DFT results

o-Hf0.5Zr0.5O2(100)/a-Al2O3 heterostructure, Hf atom (bonded to 6 O at 2.08 to 2.34 Å; 2.1 Å from the defect's centre; 1.1 Å into the orthorhombic Hf0.5Zr0.5O2 from the interface) at an O vacancy (charge -1; spin moment 1 μB; at the interface) in a stack / PBEsol ΔSCF on HSE06 geometries (remark: atoms' shifts narrowly missed their lab check; one small model of the interface; the alloy is an ordered stand-in; the frozen core made Hf's shifts 21% too large in test molecules) / Hf 4f initial-state shift referenced to the same atom without the defect: -0.47 eV
monoclinic HfO2(001) on amorphous SiO2, Hf atom (bonded to 5 O at 1.97 to 2.29 Å; 1.9 Å from the defect's centre; 1.1 Å into the monoclinic HfO2 from the interface) at an O vacancy (charge +1; spin moment 1 μB; 0.7 Å into the monoclinic HfO2 from the interface) in a stack / PBEsol ΔSCF on HSE06 geometries (remark: atoms' shifts narrowly missed their lab check; one small model of the interface; the frozen core made Hf's shifts 21% too large in test molecules) / Hf 4f initial-state shift referenced to the same atom without the defect: 0.77 eV / core-hole screening contribution to the Hf 4f shift with respect to the same atom in the absence of the defect: -0.44 eV